Computed values

SrAu2Ga2 (Cmme), Ge substituting for Ga (5-fold site), 1 in 12
functional: HSE06
ΔE_sub: 0.15 eV

rhombohedral LaCuO3, Na_La, 1 in 8
functional: r2SCAN
ΔE_sub: 7.50 eV

Sn5Ge7 (P-4m2), P substituting for Ge (site 4 of 4), 1 in 14
functional: PBEsol
ΔE_sub: 0.29 eV

intermetallic Pd4Zn2GaSn (P4/mmm, no. 123), Cd_Zn (14-fold site), 1 in 8
functional: r2SCAN+rVV10
remark: doubtful: it includes the strain energy of another functional's geometry
ΔE_sub: 0.11 eV

BaV2P2 (barium vanadium phosphide) (I4/mmm, no. 139), As_P, 1 in 10
functional: PBEsol
ΔE_sub: 0.50 eV

intermetallic HfPd6Al (P4/mmm, no. 123), Ta_Hf, 1 in 4
functional: PET-MAD-S 1.6 (machine-learned potential)
ΔE_sub: 1.41 eV

ZrIn6 (Fm-3m), Ag substituting for In, 1 in 24
functional: PET-OMat-S (machine-learned potential)
ΔE_sub: -0.35 eV

HfTaN2 (hafnium tantalum nitride) (P-3m1, no. 164), Sn_Hf, 1 in 9
functional: SOGGA
ΔE_sub: 4.20 eV

Al2B4N5As (R3, no. 146), Ge_Al (site 2 of 2), 1 in 8
functional: PBEsol
ΔE_sub: 4.48 eV

Ti3Se (titanium selenide) (P1, no. 1), S_Se, 1 in 8
functional: r2SCAN
ΔE_sub: -0.76 eV

double perovskite Ba2ScSbO6, Ge_Sb, 1 in 4
functional: optB86b-vdW
remark: doubtful: it includes the strain energy of another functional's geometry
ΔE_sub: 1.56 eV

orthorhombic-II HfO2, Si_Hf, 1 in 16
functional: AM05
remark: doubtful: it includes the strain energy of another functional's geometry
ΔE_sub: 4.27 eV

LaZnIn (P63mc), Sn substituting for In, 1 in 8
functional: HSE06
ΔE_sub: -0.35 eV

CaMg5As4 (calcium magnesium arsenide) (P-3m1, no. 164), In_Mg (site 1 of 3), 1 in 35
functional: HSE06
remark: doubtful: it includes the strain energy of another functional's geometry
ΔE_sub: 1.79 eV

YZrSb (I4/mmm), Bi substituting for Sb, 1 in 10
functional: r2SCAN
ΔE_sub: 0.78 eV

InNbO4 (C2/m), Lu substituting for In, 1 in 6
functional: r2SCAN+rVV10
remark: doubtful: it includes the strain energy of another functional's geometry
ΔE_sub: -5.16 eV